Computed values

B2PN [P-4m2], O substituting for P, 1 in 8 by MACE-MPA-0 (machine-learned potential) (remark: doubtful: it relaxed to a cell whose proportions differ from the given one's by over 8%) -> substitution energy -3.2 eV
AlGa2In3S4Te4 [No. 6], V_{Te}^{×} defect (next to 2 Al, 1 Ga and 1 In), 28 atoms/cell by r2SCAN meta-GGA (remark: doubtful: the average over energy may be far from the value at the Fermi level itself, and can even change the other way) -> density of states within about 0.4 eV of the Fermi level 0.059 states/eV per atom